crystal  system  theory  remark  result
Si–N bond cleavage in SiF3-NHSi(CH3)3 (a cluster model of SiCN) by H3PO4 in aqueous solution  1 M etchant, 3 more waters treated explicitly, associative channel  ωB97M-V/C-PCM//B3LYP-D4  this method missed its lab check; in ωB97M-V/SMD it lies below a neighboring minimum, so is no barrier from that side  G_rel of the 1st TS (forming Si–O bond, 25 °C, zero at separated reactants) 35.3 kJ/mol; ΔG‡ of TS4 (H transfer) measured from the separated reactants at 25 °C -27.7 kJ/mol
Mn-doped 2H-WS2 (P63/mmc) with 4.17% of W sites substituted (7.7×10²⁰ cm⁻³)  bulk van der Waals crystal, ordered neutral dopants, lattice fixed at undoped-host r2SCAN+rVV10 values, mm2 (C2v) site, without spin-orbit coupling  r2SCAN on r2SCAN+rVV10 geometries  not checked against measurements  computed band gap Eg of the undoped host 1.149 eV
lone W adatom on the Bi-alloyed Ta(110) surface, with Bi in 25% of top-layer sites  -  r2SCAN+rVV10  a lower site may have been missed; probably depends on the cell's size; the added element's arrangement is assumed  nearest Ta neighbor distance in the transition-state geometry of the most favorable hop 2.53 Å; Δz from the clean surface's topmost atom, at the saddle point of the hop with the lowest activation energy 1.21 Å; Bader charge at the saddle point for the most favorable hop -0.48 e; magnitude of the adatom's Hirshfeld spin moment at the transition state of the lowest-barrier hop 0.00 μB
an O vacancy near the interface of HfO2 on In-terminated InP(001)  3.3 Å into the amorphous HfO2 from interface 1, the upper cation-terminated (001) face of InP against HfO2, at a site bonded to 4 Hf  r2SCAN meta-GGA  one site in one model; not converged with the cell's size; a lower structure may be missing; the same calculation in HSE06 missed its lab check  effective correlation energy U (negative for negative-U behavior), charge state +1 -2.59 eV
p(2×2)-O/Ir(111) (0.25 ML, fcc hollow)  C atom (bonded to 3 H and Si) of intact adsorbed SiMeCl3, coverage 0.98 × 10¹⁴ cm⁻²  RPBE ΔSCF on r2SCAN+rVV10 geometries  its lab check passed, but had no case like this; at best metastable, as a reacted form is lower  C 1s core-level binding energy (CLBE, Fermi-level reference, aligned to one measured peak) 284.46 eV
tetragonal germanium dioxide  pair made of a Ga-for-Ge substitution and a Ga-for-Ge substitution, ground-state configuration in each charge state  HSE06 hybrid DFT  the supercell may bias an open shell's anisotropy; not checked against measurements  shift of the defect formation energy on -1.5% hydrostatic volume change, q = -1, Fermi level pinned at the valence band maximum 157 meV; shift of the defect formation energy on +1.5% hydrostatic volume change, q = -1, Fermi level pinned at the valence band maximum -153 meV; formation enthalpy change of the defect in charge state -1 with -2% equibiaxial strain in the (001) plane, Fermi energy at the valence-band edge 252 meV; formation enthalpy change of the defect in charge state -1 with +2% equibiaxial strain in the (001) plane, Fermi energy at the valence-band edge -195 meV; ΔEf (q = -1, EF = E_VBM) at -1% strain under uniaxial stress along [100] 36 meV; ΔEf (q = -1, EF = E_VBM) at +1% strain under uniaxial stress along [100] -26 meV
As_Se-substituted γ-InSe (R3m) at an As fraction of 3.12% on the Se site, 5.3×10²⁰ cm⁻³  bulk, neutral dopants in a periodic supercell, site with 3 In neighbors below the layer midplane (along z), pristine r2SCAN+rVV10 lattice constants, 3m site symmetry, SOC neglected  LAK on r2SCAN+rVV10 geometries  not checked against measurements; another form is close in energy, and other methods may prefer it  doping-induced shift of the lowest VBM-derived level -0.515 eV; spectral weight in the lowest-energy level arising from valence band edge splitting 10 %; ΔE on doping of the 2nd-lowest split VBM level 0.147 eV; weight of the second-lowest split VBM level in the spectral function 88 %
bare Ru(0001) surface  band of the symmetric C-H stretch of CH3 bonded to Al (one mode per cell) at the reacting site after the step AlMe3 → AlMe2* + Me*, 1.0 nm² per periodic cell  r2SCAN+rVV10  the product may have lower forms  ⟨d⟩ of the stretching bonds 1.095 Å; Cartesian IFC between the bonded atoms in the bond direction 29.9 eV/Å²